DFT results

When the reaction Hf(MeCp)2Me(OMe) → C14H19HfO* + H* (by C-H scission; Hf(MeCp)2Me(OMe) = methoxo(methyl)bis(methylcyclopentadienyl)hafnium) at a full inhibitor layer of trimethoxy(propyl)silane (bound by Si(nPr)(OMe)3 → SiC6H15O3* + ½ H2; 1.9 per nm²), less one molecule per cell, on clean Ru(0001) (surface cell area 1.57 nm²) is calculated with r²SCAN+rVV10 (remark: an unconfirmed saddle; other bonds change too), the reacting C-H distance at the transition state is 1.48 Å, the reacting H-Ru distance at the transition state is 1.65 Å and the reacting C-Ru distance at the transition state is 2.09 Å.

When the reaction Ru(tmm)(CO)3 → C7H5O3Ru* + H* (by C-H scission; Ru(tmm)(CO)3 = tricarbonyl(trimethylenemethane)ruthenium) at a full inhibitor layer of butanethiol (bound by BuSH → C4H9* + S* + ½ H2; 2.7 per nm²) on clean W(110) (surface cell area 1.48 nm²) is calculated with r²SCAN+rVV10 (remark: an unconfirmed saddle; the inhibitors move aside, over an unknown barrier), the reacting C-H distance at the transition state is 1.46 Å, the reacting H-W distance at the transition state is 1.85 Å and the reacting C-W distance at the transition state is 2.17 Å.